When Nb2O5 (phase not stated) is measured, the formation enthalpy is -1905 kJ/mol (298 K). We ran SevenNet-0 (machine-learned potential) on Nb2O5 [No. 65] and found that its E_form is -2.55 eV atom⁻¹.
When HfSi5N8 [No. 82] is calculated with MACE-MPA-0 (machine-learned potential), the E_form is -1.03 eV atom⁻¹.
When TaWS2Se2 [P3m1] is calculated with PBE+D3(BJ), the E_form is -0.86 eV atom⁻¹.
We ran optB88-vdW on SrScGa8 [No. 12] (remark: doubtful: it includes the strain energy of another functional's geometry) and found that its E_form is -0.31 eV atom⁻¹.